Calculated properties

At the r2SCAN on HSE06 geometries level, a fluorine interstitial defect paired with an oxygen interstitial defect in diamond cubic silicon in Fd$\bar{3}$m, no. 227 (charge 0, spin 1/2, about Cs symmetry, nucleus: Si with 4 Si at 2.34 to 2.36 Å, 5.39 Å from the atom with the most spin, mean of 2 alike) (remark: this charge is never the stable one; the isotropic part lacks core polarization) shows an isotropic ²⁹Si hyperfine coupling a of -54.5 MHz and an axial ²⁹Si hyperfine coupling b (A∥ = a + 2b) of -3.18 MHz.